First-principles data

formula, theory, remark, migration energy of the In interstitial or interstitialcy along [001] [eV], migration energy of the In interstitial or interstitialcy along [1-20] [eV]
In diffusion along the Σ5 (210)[001] symmetric tilt grain boundary in fcc Cu, r2SCAN, this method missed its lab check, 1.27, 1.27